Simulation summary

HfGeO4 (P-4m2, tetragonal) was studied in LAK (remark: doubtful), where its directionally averaged hole effective mass (harmonic mean) equals 1.706 mₑ.

Within DFT (PBEsol), a sheet of GeBi2Te4 (remark: without LO-TO splitting) is found to have a highest optical phonon frequency at Γ of 157 cm-1.

Within DFT (PBE), Pd3AuBiSn (P3m1, trigonal) is found to have a ρ0 × λ (∥ c) of 11.84 10⁻¹⁶ Ω m².

CrZrCN (Cm, monoclinic) was studied in DFT (PBEsol), where its mass per unit volume equals 6.781 g/cm^3, its avg. NN distance rNN equals 2.136 angstrom, its unit cell dimension a equals 5.372 angstrom, its unit cell dimension b equals 3.156 angstrom, its c-axis length equals 5.218 angstrom and its conventional-cell β equals 110.5 °.

Within DFT (PBEsol), Tl2Ga2SeTe3 (Fmm2, orthorhombic) (-1.5% uniaxial strain along [100]) is found to have an atomic volume of 28.2 Å3/atom.

Within GW (G0W0@PBE), AsSbSTe2 (R3m) is found to have a calculated lowest direct band-gap energy E_dir of 0.428 eV.

Within revPBE, KTaO3 (Pm-3m) (+2.4% biaxial strain in the (111) plane) (remark: doubtful) is found to have a directionally averaged hole effective mass (harmonic mean) of 1.590 mₑ.

Within r2SCAN meta-GGA, zinc-blende PbSe (remark: doubtful: it includes the strain energy of another functional's geometry) is found to have a heat of formation of -0.43 eV per atom. In the lab, PbSe (clausthalite, Fm-3m) shows a formation enthalpy of -24.6 kcal/mol.

Within DFT (PBE), Ba4BiSb (I4mm, tetragonal) (-0.8% biaxial strain in the (001) plane) is found to have a unit cell dimension a of 5.288 angstrom, a c-axis length of 19.25 angstrom, a mass per unit volume of 5.430 g/cm^3, an avg. NN distance rNN of 3.608 angstrom, a shortest bond length from Sb to its first coordination sphere of 3.572 angstrom and a distance from Sb to its farthest first-shell neighbor of 3.842 angstrom.

Within HSEsol, infinite-layer CaFeO2 (P4/mmm, tetragonal) is found to have a calculated band-gap energy of 0.00 eV.

BaSrZr2O6 (I-42m) was studied in WC (remark: doubtful), where its directionally averaged hole effective mass (harmonic mean) equals 2.696 mₑ.

HfSiC2 (P6_3mc, hexagonal) was studied in MACE-MPA-0 (machine-learned potential) (remark: doubtful: it relaxed to a cell whose proportions differ from the given one's by over 8%), where its G_VRH equals 49.84 GPa, its polycrystalline Young's modulus (Hill) equals 135.0 GPa, its elastic stiffness coefficient c11 equals 250.7 GPa, its elastic stiffness coefficient c12 equals 161.2 GPa, its elastic stiffness coefficient c13 equals 95.87 GPa and its elastic stiffness coefficient c33 equals 208.4 GPa.

Ta3VN4O4 (Cm, monoclinic) was studied in r2SCAN meta-GGA, where its atomic volume equals 13.0 Å3/atom.

A freestanding sheet of TiMoSe3Te was studied in DFT (PBEsol) (remark: doubtful), where its work function φ equals 5.57 eV.

Within PET-OMat-S (machine-learned potential), Sc3BBi (Pm-3m, cubic) is found to have a heat of formation of -0.56 eV per atom.

NbSbBr (P3m1) was studied in PBE+D3(BJ), where its atomic volume equals 23.0 Å3/atom.